Computed values

Crystal	Symmetry	Case	Method	Remark	Result	expt.
CsAgC2	P4_2/mmc, #131	-	GGA-PBEsol	-	bulk modulus B 25 GPa	-
In4Al3N7	R3m, #160	-	HSE	-	calculated electronic band gap 2.49 eV	-
Cs2RbFe2F7	I4/mmm, #139	-	r²SCAN	-	net spin moment 0.00 μB per atom	-
La2Sb2Te3	R-3m, #166	-	r2SCAN+rVV10	-	density of states within about 0.2 eV of the Fermi energy 0.842 states/eV per atom	-
Zr2OF5	Imm2, #44	in the unit cell of Ti2OF5	PBEsol+U	-	density of states within about 0.2 eV of the Fermi energy 0.666 states/eV per atom	-
V8CrMo3	C2/m, #12	-	HSE	-	mean atomic volume 13.5 A^3/atom	-
BaCa2Zn2Ga2	R-3m, #166	-	vdW-DF	-	density of states within about 0.2 eV of the Fermi energy 0.394 states/eV per atom	-
Pb2MgSSe2	I4mm, #107	-	GGA-PBEsol	doubtful	orientationally averaged effective hole mass (harmonic average) 0.536 mₑ	-
Ba3Au2Zn2P4	P-3m1, #164	-3% biaxial strain parallel to (0001), zero out-of-plane strain	r²SCAN	doubtful	E_strain 24.37 meV/atom	-
Sc2Al3BN6	R3, #146	(0001) plane strained biaxially by +2%	GGA-PBEsol	-	mean atomic volume 10.8 A^3/atom	-
Pd3InSn2	P6/mmm, #191	-	GGA-PBEsol	-	mean atomic volume 20.0 A^3/atom	-
BSb	P42/mnm	-	r²SCAN	-	calculated electronic band gap 0.79 eV	-
Ti5W4	I4/mmm, #139	-	PET-OMAD-S (machine-learned potential)	-	mean atomic volume 15.9 A^3/atom	-
Ta5C3P2	R-3m, #166	-	r²SCAN	-	mean atomic volume 12.9 A^3/atom	-
Ba4Rh2Au2CN	I4/mmm, #139	-	WC	-	density of states within about 0.2 eV of the Fermi energy 0.322 states/eV per atom	-
YFe	P6_3/mmc, #194	-	r²SCAN	-	mass per unit volume 5.964 g cm⁻³; nearest-neighbor distance averaged over all atoms 2.511 angstrom; cell length a 4.690 angstrom; c-axis lattice parameter 4.232 angstrom; avg. NN distance at the Fe site (2 neighbors) 2.116 angstrom	-
Co2In	P6_3/mmc, #194	-	GGA-PBEsol	-	mean atomic volume 13.4 A^3/atom	-
Rb3ReO4	Imm2, #44	-	AM05	-	calculated electronic band gap 1.74 eV	-
MnTiO3 (manganese metatitanate)	Pnma, #62	-	r²SCAN	not the ground state	ΔE_f -2.82 eV per atom	MnTiO3 (R-3): formation enthalpy = -1355.6 kJ/mol (298 K)
La2PdPtAu2Al4	Amm2, #38	-	PET-OMat-S (machine-learned potential)	-	ΔE_f -0.88 eV per atom	-
α-silver antimony disulfide	C2/c, #15	+2.4% biaxial strain parallel to (100), zero out-of-plane strain	r²SCAN	-	nearest-neighbor distance averaged over all atoms 2.459 angstrom; distance from sulfur to the closest atom in its first coordination shell 2.400 angstrom; longest S bond length in the first coordination shell 2.652 angstrom	-
Ca6Cd2N	Fm-3m	-	r²SCAN	doubtful	density of states within about 0.2 eV of the Fermi energy 0.721 states/eV per atom	-
In5GaNAs5	Cm, #8	under an applied pressure of 6 GPa	r²SCAN	-	cell length a 20.83 angstrom; unit cell dimension b 4.023 angstrom; c-axis lattice parameter 7.041 angstrom; mass per unit volume 6.173 g cm⁻³; nearest-neighbor distance averaged over all atoms 2.369 angstrom; distance from indium to the closest atom in its first coordination shell 2.187 angstrom	-
MgAl2Te4	I422, #97	under an applied pressure of 4 GPa	r²SCAN	-	mean atomic volume 27.4 A^3/atom	-